{"compound": "hexagonal Hf-W compound HfW2", "space_group": "#194", "method": "SevenNet-0 (machine-learned potential)", "VRH shear modulus G [GPa]": 51.55, "Young's modulus (Voigt–Reuss–Hill average) [GPa]": 143.6, "elastic stiffness constant C11 [GPa]": 295.9, "elastic stiffness constant C12 [GPa]": 188.2, "elastic stiffness constant C13 [GPa]": 186.2, "elastic stiffness constant C33 [GPa]": 305.6}